- Li2TeF6 (space group P-31m), (11-20) surface, 10.1 Å film: PET-MAD-S 1.6 (machine-learned potential) surface energy 0.26 J/m2
- V5Mo (space group No. 164), tungsten replacing vanadium (W_V) (site 1 of 3), substituted fraction x = 1/30: r2SCAN+SOC density of states within about 0.4 eV of the Fermi level 1.309 states/eV per atom
- MgNi2Te3 (space group No. 182): DFT-r2SCAN calculated band gap 0.00 eV
- VMoNbS6, atomically thin sheet: HISS ionization potential 6.54 eV
- Ba2Ca2As2O (space group I4/mmm), Ge substituting for As, 1 in 10: DFT-PBEsol substitution energy 2.23 eV
- TaVO5 (space group No. 26), neutral tantalum vacancy (Vac_Ta), 28-atom simulation cell: DFT-HSE06 (remark: doubtful) calculated widest gap near the Fermi level 0.826 eV
- AgMnSe2(11-20) surface (space group No. 160), 3.7 Å slab: DFT (LDA) (remark: not the ground state) density of states within about 0.2 eV of the Fermi level 0.498 states/eV per atom, spin polarisation near the Fermi level -35.40 %, largest spin moment on one atom 3.359 μB
- HfNb2WN2 (space group P4mm): PBEsol+DMFT largest lasting moment of a d shell in the paramagnet 0.158 μB, largest instantaneous moment of a d shell 1.729 μB